DFT results

cubic GaFeSi [F-43m], on the lattice of FeGaGe by LDA (VWN) => magnetic moment 0.0 Bohr magnetons per atom
cubic CoRhFeSi [F-43m], +1% uniaxial strain along [001] by DFT-HSE06 => magnetic moment 1.5 Bohr magnetons per atom
monoclinic IrCoTa10 [C2/m] by r2SCAN+rVV10 => magnetic moment 0.1 Bohr magnetons per atom
tetragonal AlMn [P4/mmm], at 15 GPa by BEEF-vdW => magnetic moment 0.9 Bohr magnetons per atom